DFT results

HSE06 run on SnTi2Mg (P4/mmm), In at the Mg position, 1 in 8 finished: substitutional energy = -0.41 eV
PBEsol run on Ru4FeAl5 (P4/mmm), (110) surface, 8.4 Å film finished: vacuum work function = 4.76 eV
PBEsol run on Ag2SiTe3(010) (Cc), 13.3 Å film finished: electron affinity = 4.74 eV
PBEsol run on L12 Pt3Ti (Pm-3m), Si at the Pt position, 1 in 24 (remark: doubtful) finished: density of states N(E) averaged over approximately EF ± 0.4 eV = 0.930 states/eV per atom
r2SCAN+rVV10 run on SnIn12Ca3 (P4/mmm) finished: density of states N(E) averaged over approximately EF ± 0.4 eV = 0.446 states/eV per atom
SevenNet-0 (machine-learned potential) run on Heusler AlCu2Ti, Ag at the Al position, 1 in 8 finished: substitutional energy = 1.01 eV
PBEsol run on Sn2Ca (R-3m) finished: θD from the mean sound velocity = 244.1 K
r²SCAN run on FeBaSi3(100) (I4mm), 12.7 Å film (remark: doubtful) finished: vacuum work function = 3.12 eV
r2SCAN+SOC run on Cu9Pd2Pt (P4/mmm), neutral Pd vacancy, 48-atom cell finished: density of states N(E) averaged over approximately EF ± 0.4 eV = 0.377 states/eV per atom
HSE06 run on 2H-CuYO2 (P63/mmc), Ge at the Cu position, 1 in 8 (remark: doubtful: it includes the strain energy of another functional's geometry) finished: substitutional energy = 1.42 eV
MS0 run on MoTa (C2/m) finished: density of states N(E) averaged over approximately EF ± 0.2 eV = 0.632 states/eV per atom
PBEsol run on NiRuSrSi2 (I-4m2) finished: density of states N(E) averaged over approximately EF ± 0.2 eV = 0.392 states/eV per atom, Voigt–Reuss–Hill shear modulus = 70.91 GPa, Hill-averaged Young's modulus = 171.3 GPa, elastic stiffness c11 = 214.7 GPa, elastic stiffness c12 = 86.81 GPa, elastic stiffness c13 = 60.66 GPa
PBEsol run on MgHf12Al3 (P4/mmm), neutral Mg-on-Al antisite (site 1 of 2), 32-atom cell, from the pure elements finished: E_form = 1.21 eV
HSE06 run on Ti4N2PSb (P-6m2) finished: density of states N(E) averaged over approximately EF ± 0.4 eV = 0.406 states/eV per atom
PET-OMat-S (machine-learned potential) run on Al4Y5La (P4/mmm), neutral Y vacancy (site 3 of 3), 40-atom cell, from the pure elements finished: E_form = 1.60 eV
mBJ run on Al3B4N7 (R3m), C at the N position (site 5 of 7), 4.76% C finished: total spin moment per cell = 1 Bohr magnetons, maximum local spin moment = 0.392 Bohr magnetons
HISS run on NaCd7O8 (Fmmm), close pair (remark: doubtful: it includes the strain energy of another functional's geometry) finished: E(pair) − E(isolated defects) = 0.085 eV
SG4 run on Ge7S3SeTe3 (P1), neutral interstitial S, 70-atom cell, from the pure elements (remark: doubtful: it includes the strain energy of another functional's geometry) finished: E_form = 0.74 eV
SevenNet-0 (machine-learned potential) run on PtTiSO3 (Cm) finished: V/N = 12.9 A^3/atom
PET-OMat-S (machine-learned potential) run on CrGe2 (Pnma), (001) surface, 4.1 Å film finished: surface formation energy = 1.48 J/m^2
v2-sregTM run on Hf2Fe3Al (P63/mmc), Mo substituting for Hf, 1 in 12 finished: density of states N(E) averaged over approximately EF ± 0.4 eV = 0.629 states/eV per atom, near-EF spin polarization = 12.16 %, total spin moment per cell = 22.59 Bohr magnetons, maximum local spin moment = 1.577 Bohr magnetons
LDA run on MnNi2Al3 (P4/mmm), (110) surface, 4.0 Å film finished: theoretical electronic band gap = 0.00 eV
PBEsol run on Cu2La3(101) (I4/mmm), 7.1 Å film finished: surface formation energy = 1.11 J/m^2
PBEsol run on FeTaGe(10-10) (P-62m), 5.4 Å film finished: density of states N(E) averaged over approximately EF ± 0.2 eV = 0.786 states/eV per atom, near-EF spin polarization = -20.71 %, maximum local spin moment = 2.184 Bohr magnetons
PBEsol run on Al5V, (10-10) film, about 13 Å thick ({11-20} on the underlying hexagonal axes) finished: net magnetization = 0.14 μB per atom
N12-SX run on SrO(10-11) (P63/mmc), 11.9 Å film finished: electron affinity = 2.02 eV [experimental value: SrO (Fm-3m): electron affinity 1 eV]
r²SCAN run on AgCl (R3m), Se at the Cl position (site 2 of 4), 1 in 16 finished: unit-cell parameter a = 4.108 Å, unit cell dimension c = 42.00 Å, mean distance between the dopant and its 4 nearest neighbours = 2.533 Å, relative change in volume per atom = -4.702 %
PBEsol run on Nb4Ta2As3P3 (Cm), vanadium at the Nb position (site 1 of 4), 1 in 12 finished: density of states N(E) averaged over approximately EF ± 0.4 eV = 0.260 states/eV per atom
optB88-vdW run on AlY3O (Pm-3m), La at the Y position, 1 in 24 (remark: doubtful: it includes the strain energy of another functional's geometry) finished: substitutional energy = 0.31 eV
r2SCAN+SOC run on ZnIrMg (C2/m), neutral Mg-on-Zn antisite, 36-atom cell finished: density of states N(E) averaged over approximately EF ± 0.4 eV = 0.484 states/eV per atom
PBEsol run on NbTaN2(100) (Imm2), 4.3 Å film finished: theoretical electronic band gap = 0.00 eV
PBEsol run on Mo3Zr2Si4(010) (P21/c), 10.1 Å film finished: density of states N(E) averaged over approximately EF ± 0.2 eV = 0.600 states/eV per atom